Crystal  System  Method  Remark  ΔH relative to the cubic pyrite structure [meV per atom]
1T-PdTe₂  at 1 GPa  DFT (LDA)  doubtful: it includes the strain energy of another functional's geometry  -44.54